| crystal | symmetry | system | functional | density of states within about 0.2 eV of the Fermi level [states/eV per atom] |
|---|---|---|---|---|
| hexagonal MgAuP | P6_3/mmc | - | HSE06 | 0.070 |
| cubic niobium monoxide (NbO) | Pm-3m | uniaxially strained by -1.5% along [111] | rMGGAC | 0.340 |